{"compound": "At1 La1 Ni1 O6", "space_group": "P312", "system": "barium-for-lanthanum substitution, 1 in 6", "method": "r²SCAN", "lattice constant a [Å]": 5.302, "lattice constant c [Å]": 5.206, "mean distance from the doped site to its 6 nearest neighbours [Å]": 2.653, "change in volume per atom [%]": 0.463}